rhombohedral InAlGa2O6 in R3, #146
functional: SCAN
remark: doubtful: it includes the strain energy of another functional's geometry
energy of mixing from InAl3O6 and InGa3O6 in the R3 structure: 2.792 meV/atom